Computed values

Calculations on the band of the C-C stretch of CH3 bonded to C (mixed with the rock of CH3 bonded to C; the higher in wavenumber of 2 such; 2 modes per cell) at the reacting site after the step O-H* + SiMe3(NEt2) → O-SiMe2(NEt2)* + CH4 on a-SiO$_{2}$ (4.1 OH/nm²) (slab model with a cell area of 1.5 nm²) with rev-vdW-DF2 (remark: one small patch, and a learned potential made the glass; the product may have lower forms) yield an average length of the stretching bonds of 1.529 Å.